LuCoGe2 (space group Cmcm), r2SCAN structure, axes a < c < b
functional: r2SCAN+SOC
mean Fermi velocity vF: 6.26 ×10⁵ m/s

NaPd3Si2 (space group Imm2), r2SCAN structure, axes c < a < b
functional: DFT (PBEsol)
mean Fermi velocity vF: 5.42 ×10⁵ m/s

Nb₅Ga₃ (space group I4/mcm, no. 140), r²SCAN geometry
functional: LAK
mean Fermi velocity vF: 3.63 ×10⁵ m/s

BaPdAs (space group P-6m2), r2SCAN structure
functional: HSE06 hybrid DFT
remark: without dispersion, so weakly bound layers or chains may lie too far apart
mean Fermi velocity vF: 8.38 ×10⁵ m/s

Hf₃Au₂Al (space group Fd-3m, no. 227), r²SCAN geometry
functional: LAK
mean Fermi velocity vF: 2.48 ×10⁵ m/s

monoclinic CoGe, crystal structure from r²SCAN, cell edges b, c, a in order of increasing length
functional: r2SCAN meta-GGA
mean Fermi velocity vF: 4.81 ×10⁵ m/s

La₄CoCd (space group F-43m, no. 216), r²SCAN geometry
functional: r2SCAN meta-GGA
mean Fermi velocity vF: 1.77 ×10⁵ m/s

ScPtZn (space group Cmcm), r2SCAN structure, axes a < c < b
functional: r2SCAN+SOC
mean Fermi velocity vF: 6.09 ×10⁵ m/s

LiYGa₄ (space group P-6m2, no. 187), r²SCAN geometry
functional: r2SCAN meta-GGA
mean Fermi velocity vF: 6.17 ×10⁵ m/s

hexagonal ZrRuAs, r²SCAN geometry
functional: LAK
mean Fermi velocity vF: 2.67 ×10⁵ m/s

ZrBeSi (space group P6₃/mmc, no. 194), r²SCAN geometry
functional: LAK
mean Fermi velocity vF: 6.02 ×10⁵ m/s

pyrite-type PtBi₂, r²SCAN geometry
functional: DFT (PBEsol)
remark: without dispersion, so weakly bound layers or chains may lie too far apart
mean Fermi velocity vF: 6.70 ×10⁵ m/s

YPd₃S₄ (space group Pm-3n, no. 223), r²SCAN geometry
functional: HSE06 hybrid DFT
mean Fermi velocity vF: 4.20 ×10⁵ m/s

Hg₂Cd (space group I4/mmm, no. 139), r²SCAN geometry
functional: LAK
remark: the lattice has imaginary phonons at 295 K in one or more functionals
mean Fermi velocity vF: 14.0 ×10⁵ m/s

Ca₂Cu (space group Pnma, no. 62), r²SCAN geometry, b < a < c setting
functional: HSE06 hybrid DFT
remark: without dispersion, so weakly bound layers or chains may lie too far apart
mean Fermi velocity vF: 6.08 ×10⁵ m/s

half-Heusler MgCuBi, r²SCAN geometry
functional: r2SCAN meta-GGA
mean Fermi velocity vF: 7.85 ×10⁵ m/s